First-principles data

We ran r2SCAN on NaClF<sub>4</sub> (space group C2/m, no. 12) and found that its magnetic moment per atom is 0.00 μ_B/atom.